Ga adatom defect in free-standing monolayer WSe2 (2H phase)
functional: HSE06
remark: such sites, shapes and spins missed their lab check
Ga height above the top atomic layer in charge state 0: 2.24 Å
Ga Bader charge, charge state 0: 0.42 e
shortest Ga–Se bond length, charge state -1: 2.69 Å
Ga height above the top atomic layer in charge state -1: 1.98 Å
Ga Bader charge, charge state -1: 0.53 e